Simulation summary

Cl replacing Co at the coincident-site interface formed by Si-terminated CoSi2(111) and Ti(0001), interfacial solute density of one atom per 0.86 nm², 7:12 surface cells in coincidence at 10.9°, titanium layer strained by -2.2% and -2.2%
functional: RPBE
remark: not checked against measurements; an idealized interface, with no sites tried inside the Ti; the partner has distorted; a lower, rearranged form isn't counted; may depend strongly on the coverage; the interface was relaxed in a higher electronic state
solute segregation energy to the energetically preferred site from a substitutional site in bulk CoSi2 (negative if bound): -0.50 eV

Ru substituting for Co at the Σ3 (112)[1-10] symmetric tilt boundary in fluorite CoSi2, 1.04 nm² per solute atom
functional: r²SCAN
remark: not checked against measurements
solute segregation energy to the energetically preferred site from a substitutional site in bulk CoSi2 (negative if bound): -1.02 eV

Mn replacing Si at the coincidence-lattice interface between Si-terminated CoSi2(111) and N-terminated TaN(0001) in the WC structure, area per solute 0.86 nm², supercell with 7:12 surface cells, rotation angle 10.9°, in-plane strains in TaN of -2.2% and -2.2%
functional: GGA-PBEsol
remark: not checked against measurements; an idealized interface, with no sites tried inside the TaN; a lower structure may exist; the clean interface may be only metastable
solute segregation energy to the energetically preferred site from a substitutional site in bulk CoSi2 (negative if bound): -0.59 eV

Ru substituting for Si at the coincidence interface of Si-terminated CoSi2(111) with Ru(0001), interfacial solute density of one atom per 0.86 nm², 7:13 surface cells in coincidence at 5.2°, ruthenium layer strained by 2% and 2%
functional: RPBE
remark: not checked against measurements; an idealized interface, with no sites tried inside the Ru; the solute relaxes over 1 Å off that site
solute segregation energy to the energetically preferred site from a substitutional site in bulk CoSi2 (negative if bound): -0.27 eV